compound & symmetry & method & result \\
\hline
ZrRh6SiB3 & P-6m2, No. 187 & r²SCAN & formation enthalpy -0.52 eV per atom \\
BaAlSiH & P3m1 & phonons at Γ and the response to a field (r2SCAN) & ε_s (AMSET input) 17.6; effective polar phonon energy 36 meV \\
KGaAl & P4/nmm, No. 129 & r²SCAN & volume 26.9 Å3/atom \\
Na5NpO6 & C2/m & r²SCAN & static dielectric constant 11.2 \\